First-principles data

When AgGaGeSe4 [I-4] is calculated with PET-OMat-S (machine-learned potential), the K0 is 30 GPa.
We ran SevenNet-0 (machine-learned potential) on Ca6Pb2NF [Fm-3m] and found that its K0 is 36 GPa.
We ran PBEsol on Pb4MgTeSe4 [I4/m] and found that its K0 is 49 GPa.
We ran MACE-MPA-0 (machine-learned potential) on Sr2AgAl [P4/mmm] and found that its K0 is 27 GPa.